First-principles data

## gaseous TiF(NH3)⁺, triplet, cation of: amminefluorotitanium
PBE0-D3(BJ)//ωB97X-D3(BJ) results
remark: the singlet is spin-contaminated, so the true gap is probably about twice this
ΔE(triplet → singlet) excluding zero-point energy: 0.27 eV

## gaseous TaClBr2, name: dibromochlorotantalum
PBE0-D3(BJ)//ωB97X-D3(BJ) results
remark: the singlet is spin-contaminated, so the true gap may differ much; a ground state's spin is unsure
ΔE(triplet → singlet) excluding zero-point energy: 0.10 eV

## gaseous HfCp2, name: bis(cyclopentadienyl)hafnium
ωB97M-V//ωB97X-D3(BJ) results
remark: the singlet is spin-contaminated, so the true gap is probably about twice this; a ground state's spin is unsure
ΔE(triplet → singlet) excluding zero-point energy: 0.03 eV

## gaseous CBr⁻, triplet, anion of: bromomethylidyne radical
ωB97M-V//ωB97X-D3(BJ) results
remark: the singlet is spin-contaminated, so the true gap is probably about twice this
ΔE(triplet → singlet) excluding zero-point energy: 0.53 eV

## gaseous MoCl4(NCMe)2, name: bis(acetonitrile)tetrachloromolybdenum
r²SCAN-D4//ωB97X-D3(BJ) results
remark: the singlet is spin-contaminated, so the true gap is probably about twice this
ΔE(triplet → singlet) excluding zero-point energy: 0.32 eV

## gaseous Mn(MeCp)(CO)2, name: dicarbonyl(methylcyclopentadienyl)manganese
B2GP-PLYP-D3(BJ)//ωB97X-D3(BJ) results
remark: a ground state's spin is unsure; spin-contaminated
ΔE(triplet → singlet) excluding zero-point energy: -0.26 eV

## gaseous As(NMe2), name: (dimethylamido)arsenic
r²SCAN-D4//ωB97X-D3(BJ) results
remark: the singlet is spin-contaminated, so the true gap may differ much; a ground state's spin is unsure
ΔE(triplet → singlet) excluding zero-point energy: 0.06 eV

## gaseous Bi(OMe), name: methoxobismuth
B2GP-PLYP-D3(BJ)//ωB97X-D3(BJ) results
remark: the singlet is spin-contaminated, so the true gap is probably about twice this
ΔE(triplet → singlet) excluding zero-point energy: 0.29 eV